| compound | system | functional | remark | energy of the solute at its most stable segregation site minus that on a substitutional site in bulk NiAl [eV] |
|---|---|---|---|---|
| ruthenium atom replacing nickel at the Σ3 [1-10](112) symmetric tilt grain boundary in NiAl of CsCl type | solute concentration at the boundary of 1 atom/0.80 nm² | DFT-PBEsol | not checked against measurements | -0.13 |